According to rev-vdW-DF2, the dissociation of adsorbed IrF<sub>6</sub> into adsorbed IrF<sub>5</sub> and F on CH<sub>3</sub>CH(CH<sub>2</sub>)CH<sub>3</sub>-precovered Al/Ir-terminated IrAl(110) (2.9 CH<sub>3</sub>CH(CH<sub>2</sub>)CH<sub>3</sub>/nm²) (A = 1.02 nm²) (remark: this method missed its lab check on clean surfaces' barriers; the clean surface's value is doubtful) has a transition-state destabilisation relative to the clean surface, both energies referenced to the gas (positive = less stable) of -0.98 eV. At the r2SCAN meta-GGA level, an O atom (bonded to 2 In and 2 Zn; 2.15 Å from the defect) at an O vacancy (charge +2; the missing O was bonded to 1 In and 3 Zn; nearest metals Zn at 2.0 Å, Zn at 2.1 Å, Zn at 2.5 Å, In at 2.8 Å and In at 2.9 Å) in amorphous In-Zn-O with In:Zn = 1:2 (remark: such values missed their lab check; a learned potential made the glass; includes a lasting rearrangement of the glass) shows a nuclear quadrupole coupling constant C_Q of ¹⁷O of 3.01 MHz and an EFG asymmetry parameter η of 0.38. At the r²SCAN+rVV10 level, the removal of one surface atom as Rh(g) on Rh(111) + 16.1 N/nm² (adsorbed on the bare surface) (cell area 0.75 nm²) (remark: not checked against measurements; a rebuilt layer, which a real surface needn't reach; an upper bound; r2SCAN+rVV10's magnetism here may be an artefact) shows an E<sub>removal</sub> (easiest site found, any ligands from the surface) of 6.72 eV. According to r²SCAN+rVV10, the reaction O-Ti(NEtMe)3* + H2O → O-Ti(NEtMe)2(OH)* + HNEtMe (co-reactant's ligand exchange; following O-H* + Ti(NEtMe)4 → O-Ti(NEtMe)3* + HNEtMe; the grafted Ti is bonded to one O of the surface) on hydroxylated anatase TiO2(001), with 4.7 terminal OH per nm² (1.28 nm² cell) (remark: the starting surface has a lower form) has a new Ti-O bond length in the product of 1.86 Å and a new H-O bond length in the product of 0.99 Å. According to transition-state theory on r²SCAN+rVV10, a single sodium atom on the (100) face of iridium (remark: this method missed its lab check on barriers; only a scale, as the barrier is under 3 kT) has a per-path rate constant for hopping in the lowest-barrier direction at 400 °C of 2.1e+11 s⁻¹. According to HISS, Hf_In defect near the interface between amorphous HfO<sub>2</sub> and the amorphous In<sub>2</sub>O<sub>3</sub> beneath it (at a depth of 3.0 Å in amorphous In<sub>2</sub>O<sub>3</sub> from interface 1, 6-fold coordinated by O) (remark: one site in one model; shallow levels aren't counted; includes a wider rearrangement of the stack) has a most stable defect charge state with the Fermi energy at the amorphous In<sub>2</sub>O<sub>3</sub> valence-band edge of 3 e and a stable defect charge for the Fermi level at the bottom of the conduction band of amorphous In<sub>2</sub>O<sub>3</sub> of 1 e. According to ωB97X-D3(BJ), the vapor-phase conversion of Co(CH<sub>2</sub>CHCH<sub>2</sub>)(CO)<sub>3</sub> to Co((CH<sub>3</sub>)<sub>3</sub>CNH)(CO)<sub>3</sub> by protonolysis with (CH<sub>3</sub>)<sub>3</sub>CNH<sub>2</sub> (byproduct CH<sub>3</sub>CHCH<sub>2</sub>) has a r(H–C) for the bond formed in the second product of 1.10 Å and a Mayer bond order of the new H-C bond in the second product of 0.96. At the r2SCAN meta-GGA level, germanium interstitial in amorphous La<sub>2</sub>O<sub>3</sub> (E<sub>F</sub> halfway between the valence and conduction band edges) (remark: not checked against measurements; a learned potential made the glass) shows a ground-state charge state of 2 e. According to r²SCAN+rVV10//rev-vdW-DF2, the reaction HfH(cyclo[CCHCHCHCH])Cl* → HfH(cyclo[CCHCHCHCH])* + Cl* on Hf/N-terminated HfN(100) (remark: this method puts whole depositions too far uphill) has a surface reaction energy ΔE, each adsorbate in its own cell of 0.59 eV. At the PBE0-D3(BJ)/SMD//B3LYP-D4 with no outer waters level, the aqueous conversion of [Mo(H3SiO4)(OH)3(H2O)] (trigonal bipyramidal, triplet, ligand bound by 1 O, protonated at O ×3) to [Mo(H3SiO4)(OH)3(H2O)2] (octahedral, triplet, ligand bound by 1 O, protonated at O ×3) (balanced by liquid water; ligand, in any protonation state: silicate) (remark: not checked against measurements) shows a change in standard Gibbs free energy at 25 °C of 7.0 kJ mol⁻¹. At the rev-vdW-DF2 level, the Ti(CH<sub>2</sub>)Cl<sub>3</sub> adsorbate on a Si/Ti-terminated (131) slab of C54-type TiSi<sub>2</sub> (bulk axes a < b < c) (remark: this method missed its lab check; some starts fell apart, so it may be short-lived) shows a formation energy w.r.t. Ti(s) + CH<sub>4</sub>(g) + HCl(g) + H<sub>2</sub>(g) of -6.13 eV. At the r²SCAN on HSE06 geometries level, Na on Al's site in wurtzite AlN (P63mc) (charge 0, spin 1, about Cs symmetry, nucleus: Al with 4 N at 1.87 to 1.88 Å, 1.88 Å from the atom with the most spin, mean of 2 alike) shows an aluminum-27 nuclear quadrupole coupling eQV_zz/h of 3.38 MHz and an integrated spin magnetization in the atom's Voronoi volume of -0.004 electrons. According to PBEsol on r²SCAN geometries, Be on N's site in NbN (P-6m2) (remark: not checked against measurements) has a solution energy of Be relative to bulk Be and N<sub>2</sub> of 5.94 eV. According to ωB97X-D3(BJ), the gas-phase ligand exchange W(CH3)3Cl3 + Al(CH3)3 → W(CH3)4Cl2 + Al(CH3)2Cl has an entropy of reaction at 298 K and 1 bar of -5.1 J/(mol K) and a vibrational zero-point term in Δ<sub>r</sub>H of 4.8 kJ mol⁻¹. According to optB88-vdW//rev-vdW-DF2, MoCl<sub>4</sub>* on tetragonal MoSi<sub>2</sub>(110) (Mo/Si termination) (remark: the same calculation in rev-vdW-DF2 missed its lab check) has an adsorbate binding energy (negative = attractive) of -4.99 eV and a formation energy relative to Mo(s), HCl(g) and H<sub>2</sub>(g) of -5.79 eV. At the rev-vdW-DF2 level, the reaction Ti(C6H6)2(g) + 3 AlH3(N(CH3)3)(g) → Al3Ti(s) + C6H6(g) + 3 N(CH3)3(g) + CH3CH2CH3(g) + 5/4 C2H4(g) + 1/2 CH4(g) (remark: this method missed its lab check, putting depositions too far uphill) shows a reaction energy (electronic) of -3.52 eV, a ΔG at 200 °C with each gas at 1 bar of -4.76 eV, a ΔG at 300 °C with each gas at 1 bar of -5.15 eV and a ΔG at 400 °C with each gas at 1 bar of -5.52 eV. According to r²SCAN+rVV10//rev-vdW-DF2, the decomposition of Al(CH3)2(Cp)* into Al(CH<sub>3</sub>)<sub>2</sub>* and (Cp)* on Al/Rh-terminated RhAl(110) (remark: the same calculation in rev-vdW-DF2 missed its lab check; an adsorbate's ring lies on the surface, and has nearly left its metal; only an estimate, as no saddle converged) has an activation energy (E<sub>a</sub>) relative to the adsorbed reactant state of 0.44 eV. At the HISS level, N<sub>i</sub> in monoclinic ZrO<sub>2</sub> (P2<sub>1</sub>/c) (μ<sub>tot</sub>(q = +1) = 0 μB, μ<sub>tot</sub>(q = 0) = 1 μB, q = +1 in a metastable atomic configuration) (remark: a lower electronic state was found; one charge is never the lowest (negative U); one vibration describes it poorly; such values missed their lab check) shows a Huang–Rhys factor in charge state +1, starting from the geometry of charge state 0 of 43, an effective vibrational energy ħΩ of the charge +1 state along the +1/0 configuration coordinate of 52 meV and an effective vibrational energy ħΩ of the charge 0 state along the +1/0 configuration coordinate of 37 meV. At the r2SCAN meta-GGA level, wurtzite GaN alloyed with Sr and Ge at 4.17% and 4.17% of the cation sites, respectively (unstressed single-domain crystal, disorder represented by a single Ga<sub>44</sub>Sr<sub>2</sub>Ge<sub>2</sub>N<sub>48</sub> quasirandom cell) (remark: not checked against measurements) shows an e<sub>33</sub> of 0.71 C/m², an e<sub>31</sub> of -0.37 C/m², an e<sub>15</sub> of -0.30 C/m² and a thin-film piezoelectric stress constant e31,f (clamped) of -0.56 C/m². According to HSE06 hybrid DFT, the C<sub>B</sub>-V<sub>B</sub> associate in c-BN (charge -1, spin 1/2, about Cs symmetry, nucleus: N with 3 B at 1.47 to 1.48 Å, 2.75 Å from the atom with the most spin, mean of 2 alike) has an isotropic ¹⁴N hfcc of 10.6 MHz, a ¹⁴N anisotropic hyperfine constant b (A∥ = a + 2b) of 4.45 MHz, a C<sub>Q</sub>(¹⁴N) of -2.75 MHz, an EFG asymmetry parameter η of 0.05, an integrated spin magnetization in the atom's Voronoi volume of 0.078 electrons and a s-projected spin magnetization within the atom's PAW sphere of 0.005 electrons. According to r²SCAN on HSE06 geometries, N on O's site next to Zn on Al's site in alpha-Al2O3 (R-3c) (charge -1, spin 1/2, about C1 symmetry, nucleus: Al with 5 O at 1.89 to 1.95 Å and 1 N at 1.94 Å, 1.94 Å from the atom with the most spin) has an aluminum-27 nuclear quadrupole coupling eQV_zz/h of -5.47 MHz and an integrated spin magnetization in the atom's Voronoi volume of -0.003 electrons. According to harmonic transition-state theory on r²SCAN+rVV10//rev-vdW-DF2, the splitting of AlH(CH<sub>3</sub>)<sub>2</sub>* into AlH(CH<sub>3</sub>)* and CH<sub>3</sub>* on the aluminum-terminated (110) face of Al<sub>3</sub>Ta already carrying 5.7 adsorbed iodine atoms per square nanometer (A = 1.4 nm²) (remark: the same calculation in rev-vdW-DF2 missed its lab check on clean surfaces' barriers; an adsorbed state may be short-lived; the layer rearranges into a higher form than its reference, and a lower one may exist; only an estimate, as no saddle converged; further bonds break past the saddle) has a log10(k<sub>1</sub>/s⁻¹), forward step, T = 200 °C of 8.8, a log10(k<sub>1</sub>/s⁻¹), forward step, T = 300 °C of 9.2 and a log10(k<sub>1</sub>/s⁻¹), forward step, T = 400 °C of 9.5. According to LAK on r²SCAN geometries, an O atom (neighbours Ga at 1.86 Å (which has 4 O), In at 2.13 Å (4 O), In at 2.19 Å (5 O); 1.49 Å from the defect) at an O vacancy (charge +2; the missing O was bonded to 2 In and 1 Ga; nearest metals Ga at 1.8 Å, In at 2.4 Å, In at 2.6 Å, Zn at 3.2 Å and In at 3.5 Å) in amorphous In-Ga-Zn-O (In:Ga:Zn = 5:1:6) (remark: such values missed their lab check; a learned potential made the glass) has a nuclear quadrupole coupling constant C_Q of ¹⁷O of 5.49 MHz and an EFG asymmetry parameter η of 0.34. According to r²SCAN with HSE06 band edges, Co<sub>Al</sub> in α-AlF<sub>3</sub> (R-3c) (best-case growth conditions for incorporation, μ_Co = -3.11 eV and μ_Al = -9.88 eV with the elemental standard states as zero) (remark: not checked against measurements) has a defect formation energy at the valence band maximum (q = +1) of -1.45 eV, a defect formation energy at the valence band maximum (q = 0) of 0.40 eV, a defect formation energy at the valence band maximum (q = -1) of 5.56 eV and a defect formation energy with E<sub>F</sub> halfway between the VBM and CBM of 0.30 eV. According to r2SCAN meta-GGA, the F<sub>S</sub>-H<sub>i</sub> associate in 2H-MoS<sub>2</sub> (2H polytype, at the measured lattice, charge -1, Cs symmetry, local vibrational mode: the 2nd highest of 4) has a ν<sub>harm</sub> of 1119 1/cm and a harmonic frequency with the defect's H replaced by D of 800 1/cm. According to r²SCAN+rVV10, antipolar o-ZrO<sub>2</sub> (Pbca) with 3.12% of cation sites occupied by Ba and 6.25% by Ta (zero stress, one Zr<sub>29</sub>Ta<sub>2</sub>BaO<sub>64</sub> special quasirandom structure (SQS)) has a cell volume per cation of 33.92 Å³. At the PBEsol with spin–orbit coupling + Landauer transport level, the (433) twin boundary in WSi<sub>2</sub> with the C11b structure (remark: the same calculation in r2SCAN missed its lab check on pure metals' clean boundaries; sensitive to the cell, as the crystal has few channels) shows an area-specific resistance of 14.7 fΩ m², a mean electron reflection probability of 67.4 % and a Landauer G/A of 0.04587 ×10¹⁵ S/m². According to r2SCAN meta-GGA, near-interfacial oxygen vacancy in the Al<sub>2</sub>O<sub>3</sub>/Ge(001) system (6.0 Å into the amorphous Al2O3 from interface 2, the lower (001) face of Ge against Al2O3, at a site bonded to 3 Al, Fermi level at the VBM of Ge, against O2 molecules) (remark: one site in one model; not converged with the cell's size; not checked against measurements) has a ΔE<sub>f</sub>, charge state +1 of 5.54 eV. At the transition-state theory with Eckart tunneling on PW6B95-D3(BJ)//ωB97X-D3(BJ) level, the gas-phase protolysis Ir(hfac)(CO)2 + HI → IrI(CO)2 + Hhfac (Hhfac: hexafluoroacetylacetone (enol), hfac: hexafluoroacetylacetonate) (remark: the same calculation in ωB97M-V missed its lab check on rates; a far lower saddle may exist) shows a log10(k<sub>∞</sub>/cm³ molecule⁻¹ s⁻¹) at 100 °C of -18.6, a log10(k<sub>∞</sub>/cm³ molecule⁻¹ s⁻¹) at 200 °C of -17.7, a log10(k<sub>∞</sub>/cm³ molecule⁻¹ s⁻¹) at 300 °C of -17.0 and a log10(k<sub>∞</sub>/cm³ molecule⁻¹ s⁻¹) at 400 °C of -16.6. At the DFT-LDA level, perovskite CaTiO3 with 1 In for Ti and 1 Ta for Ti in 8 formula units (lowest arrangement found, stress-free, space group P1, pseudocubic axes a ≤ b ≤ c) (remark: not checked against measurements; includes local shifts around the defects) shows a site-averaged Ti polar displacement δ<sub>a</sub> of 0.010 Å, a mean polar off-centring of titanium along the b axis of 0.019 Å and a mean Ti polar displacement ⟨u<sub>c</sub>⟩ of 0.051 Å. At the PBE0-D3(BJ)//ωB97X-D3(BJ) level, an intermediate formed when Co(CH<sub>2</sub>CHCH<sub>2</sub>)(CO)<sub>3</sub> undergoes gas-phase ligand exchange with SiCl<sub>4</sub> to yield CoCl(CO)<sub>3</sub> and SiCl<sub>3</sub>CH<sub>2</sub>CHCH<sub>2</sub> (on the singlet surface, with no reacting bonds present except the existing Co–C and the new Co–Cl) (remark: not checked against measurements) shows a H − H(separated reactants) at 298 K of 126.2 kJ mol⁻¹. At the r²SCAN+rVV10 level, Cl<sub>i</sub> in rhombohedral Bi<sub>2</sub>Se<sub>3</sub> (remark: the guest may have taken a host atom's site) shows a Bader charge of the Cl atom in charge state -1 of -0.65 e.